Computed values

Sc5Ru4Ga (No. 123), (1 1 0)-oriented surface, 9.1 Å thick film
functional: HISS
remark: doubtful: it includes the strain energy of another functional's geometry
surface formation energy: 2.0 J/m^2

HfW2TiO8 (Immm), (001) surface, 6.9 Å film
functional: r2SCAN
surface formation energy: 1.1 J/m^2

Pd3Te (No. 82), (1 1 0)-oriented surface, 14.4 Å thick film
functional: HSE03
remark: doubtful: it includes the strain energy of another functional's geometry
surface formation energy: 0.6 J/m^2

ZrTiCu (No. 129), (1 0 0)-oriented surface, 6.1 Å thick film
functional: LDA
remark: doubtful: it includes the strain energy of another functional's geometry
surface formation energy: 2.3 J/m^2

Mg2LaZn2Sn2 (R-3m), (11-20) surface, 4.7 Å film
functional: r2SCAN
surface formation energy: 0.7 J/m^2

La2WN4 (No. 70), (0 0 1)-oriented surface, 9.8 Å thick film
functional: r2SCAN+SOC
remark: doubtful: it includes the strain energy of another functional's geometry
surface formation energy: 1.0 J/m^2

SrMgSn (No. 62), (1 0 0)-oriented surface, 12.1 Å thick film
functional: r2SCAN+rVV10
remark: doubtful: it includes the strain energy of another functional's geometry
surface formation energy: 1.1 J/m^2

Au5Ag2Al (Pbam), (100) surface, 5.6 Å film
functional: PET-OMAD-S (machine-learned potential)
surface formation energy: 1.1 J/m^2

Au6Ag2Ge (No. 65), (0 1 0)-oriented surface, 7.0 Å thick film
functional: PBEsol
surface formation energy: 1.1 J/m^2

In2Sn7 (P-31m), (0001) surface, 8.6 Å film
functional: vdW-DF-cx
remark: doubtful: it includes the strain energy of another functional's geometry
surface formation energy: 0.6 J/m^2

CdCN2 (No. 122), (1 1 0)-oriented surface, 6.9 Å thick film
functional: r2SCAN+D3(BJ)
remark: doubtful: it includes the strain energy of another functional's geometry
surface formation energy: 0.4 J/m^2

Pt3Pd7 (No. 12), (1 0 0)-oriented surface, 13.7 Å thick film
functional: HSEsol
remark: doubtful: it includes the strain energy of another functional's geometry
surface formation energy: 2.0 J/m^2

GdScGe (No. 139), (1 0 0)-oriented surface, 8.4 Å thick film
functional: HSE06
remark: doubtful: it includes the strain energy of another functional's geometry
surface formation energy: 1.3 J/m^2

SnZnO2 (No. 2), (0 0 1)-oriented surface, 4.4 Å thick film
functional: PBEsol
surface formation energy: 0.3 J/m^2

LaAlGe2 (No. 63), (0 0 1)-oriented surface, 11.8 Å thick film
functional: HSE06
remark: doubtful: it includes the strain energy of another functional's geometry
surface formation energy: 0.5 J/m^2

AlNbO4 (No. 15), (0 1 0)-oriented surface, 10.1 Å thick film
functional: PBEsol
surface formation energy: 1.7 J/m^2

BaZn2AlGe (I4mm), (100) surface, 8.9 Å film
functional: HISS+SOC
remark: doubtful: it includes the strain energy of another functional's geometry
surface formation energy: 0.8 J/m^2

YAu2 (No. 139), (0 0 1)-oriented surface, 8.9 Å thick film
functional: vdW-DF3-opt2
surface formation energy: 1.4 J/m^2

NbVMo3 (No. 63), (1 1 0)-oriented surface, 8.5 Å thick film
functional: PBEsol
surface formation energy: 3.2 J/m^2

pyrite-type PbO2, (1 1 0)-oriented surface, 3.8 Å thick film
functional: WC
remark: doubtful: it includes the strain energy of another functional's geometry
surface formation energy: 0.7 J/m^2

Mg2Pd (No. 140), (1 0 0)-oriented surface, 12.6 Å thick film
functional: LDA
remark: doubtful: it includes the strain energy of another functional's geometry
surface formation energy: 1.4 J/m^2

ZnTiO3 (P-1), (010) surface, 9.7 Å film
functional: LDA
surface formation energy: 0.7 J/m^2

Hf2RuZn (No. 123), (1 1 0)-oriented surface, 11.4 Å thick film
functional: r2SCAN+SOC
surface formation energy: 1.9 J/m^2

Sr2HgGe (No. 225), (1 1 0)-oriented surface, 8.2 Å thick film
functional: r2SCAN
surface formation energy: 0.7 J/m^2

Ru2CoNi (No. 187), (11-20)-oriented surface, 5.2 Å thick film
functional: r2SCAN
remark: doubtful: it includes the strain energy of another functional's geometry
surface formation energy: 2.8 J/m^2

MnRhTe (No. 216), (1 1 0)-oriented surface, 6.4 Å thick film
functional: PBEsol
surface formation energy: 1.1 J/m^2

In4N3As (No. 156), (11-20)-oriented surface, 9.2 Å thick film
functional: r2SCAN
surface formation energy: 0.7 J/m^2

CdHg2SeTe2 (No. 44), (1 0 0)-oriented surface, 11.3 Å thick film
functional: r2SCAN
surface formation energy: 0.2 J/m^2

Co5NiGa6 (No. 65), (0 1 0)-oriented surface, 18.1 Å thick film
functional: WC
remark: doubtful: it includes the strain energy of another functional's geometry
surface formation energy: 1.6 J/m^2

Ta2Ni3 (No. 129), (1 0 0)-oriented surface, 6.3 Å thick film
functional: HSEsol
remark: doubtful: it includes the strain energy of another functional's geometry
surface formation energy: 3.3 J/m^2

Mg3RhCu2 (P4/mmm), (110) surface, 4.4 Å film
functional: HISS
remark: doubtful: it includes the strain energy of another functional's geometry
surface formation energy: 1.2 J/m^2

rhombohedral BaBiO3, (11-20)-oriented surface, 6.2 Å thick film
functional: MACE-MPA-0 (machine-learned potential)
surface formation energy: 0.5 J/m^2